- α-cristobalite SiO2(101) with 4.9 single silanols per nm², band of the bend of OH bonded to Si (mixed with the Si-O stretch of OH bonded to Si; 3 modes per cell) at the reacting site after the step O-H* + MoCl5 → O-MoCl4* + HCl, 1.6 nm² cell: r²SCAN+rVV10 (remark: not checked against measurements; the product may have lower forms) IR intensity per cell from the dynamic dipole normal to the surface 84 km/mol